Simulation summary

BaGaGe (P63/mmc), Ca substituting for Ba (site 2 of 2), 1 in 12
functional: DFT-r2SCAN
lattice constant a: 4.323 Å
lattice constant c: 20.39 Å
mean distance from the doped site to its 12 nearest neighbours: 3.475 Å
change in volume per atom: -1.520 %

Sc4S3 (Cmmm), substitutional bromine on the sulfur site (site 1 of 2), 1 in 12
functional: DFT-r2SCAN
lattice constant a: 7.281 Å
lattice constant b: 10.20 Å
lattice constant c: 3.645 Å
mean distance from the doped site to its 6 nearest neighbours: 2.863 Å
change in volume per atom: 0.989 %

2H-NbS2, substitutional bromine on the sulfur site, 2.78% Br
functional: r2SCAN+rVV10
lattice constant a: 3.342 Å
lattice constant c: 12.14 Å
mean distance from the doped site to its 3 nearest neighbours: 2.706 Å
change in volume per atom: 1.071 %

BaScAs (P4/nmm), Sb substituting for As, 1 in 8
functional: DFT-r2SCAN
lattice constant a: 4.382 Å
lattice constant c: 10.75 Å
mean distance from the doped site to its 4 nearest neighbours: 2.954 Å
change in volume per atom: 1.495 %